Calculated properties

compound; space group; system; method; remark; result
ZnAlAsSe; R3m; Bi on Se's site; r2SCAN, against HSE06's band edges; -; "acceptor level position above Ev 0.91 eV; depth of the defect's deepest level from the nearer band edge 0.91 eV"
Mg3CdS4; P-43m; Na on Mg's site; r2SCAN, against HSE06's band edges; -; "acceptor level position above Ev 1.15 eV; depth of the defect's deepest level from the nearer band edge 1.15 eV; defect emission peak energy 2.00 eV; classical capture barrier height in the configuration coordinate diagram 1.63 eV"
ZnMgSi2As4; I-4, tetragonal; zinc-site copper (CuZn); r2SCAN, against HSE06's band edges; -; "acceptor level position above Ev 0.51 eV; depth of the defect's deepest level from the nearer band edge 0.51 eV"
HgAg2SiTe2Se2; C2, monoclinic; silicon-site gallium (GaSi); a hydrogen-like model (on r2SCAN+rVV10's band mass); a hydrogen-like estimate; "acceptor level position above Ev 0.03 eV; depth of the defect's deepest level from the nearer band edge 0.03 eV"
Ag3SbS4; Pmn21, orthorhombic; vacant silver site (VAg); a hydrogen-like model (on r2SCAN's band mass); a hydrogen-like estimate; "acceptor level position above Ev 0.09 eV; depth of the defect's deepest level from the nearer band edge 0.09 eV"
HgCd2Se3; Cc; Ag on Cd's site; r2SCAN+rVV10, against HSE06's band edges; -; "acceptor level position above Ev 0.18 eV; depth of the defect's deepest level from the nearer band edge 0.18 eV; defect emission peak energy 0.66 eV; classical capture barrier height in the configuration coordinate diagram 1.10 eV"
Al2GeTe; I-42d, tetragonal; aluminum-site cadmium (CdAl); r2SCAN+rVV10, against HSE06's band edges; -; "acceptor level position above Ev 0.52 eV; depth of the defect's deepest level from the nearer band edge 0.52 eV"
Sn2Zn2Sb3As; C2, monoclinic; zinc-site copper (CuZn); a hydrogen-like model (on r2SCAN+rVV10's band mass); a hydrogen-like estimate; "acceptor level position above Ev 0.02 eV; depth of the defect's deepest level from the nearer band edge 0.02 eV"
rock-salt magnesium sulfide; Fm-3m, cubic; magnesium-site potassium (KMg); r2SCAN, against HSE06's band edges; with a trapped carrier that spread in a larger cell; "acceptor level position above Ev 0.63 eV; depth of the defect's deepest level from the nearer band edge 0.63 eV"
Al2InAs3; Cc, monoclinic; indium-site mercury (HgIn); a hydrogen-like model (on r2SCAN+rVV10's band mass); a hydrogen-like estimate; "acceptor level position above Ev 0.04 eV; depth of the defect's deepest level from the nearer band edge 0.04 eV"
2H-tungsten disulfide; P63/mmc, hexagonal; tungsten-site niobium (NbW); a hydrogen-like model (on r2SCAN+rVV10's band mass); a hydrogen-like estimate; "acceptor level position above Ev 0.09 eV; depth of the defect's deepest level from the nearer band edge 0.09 eV"
α-silicon nitride; -; silicon-site boron (BSi); r2SCAN, against HSE06's band edges; -; "acceptor level position above Ev 1.27 eV; depth of the defect's deepest level from the nearer band edge 1.27 eV; defect emission peak energy 4.10 eV; classical capture barrier height in the configuration coordinate diagram 5.44 eV"